First-principles data

Compound; Space group; Method; Remark; Energy of mixing from Sr3Cu2O5 and Sr3Zn2O5 in the Immm structure [meV/atom]
strontium zinc copper oxide (Sr₃ZnCuO₅); Imm2, No. 44; GGA-PBEsol; doubtful: the cell and its end members may not have kept one structure; -10.79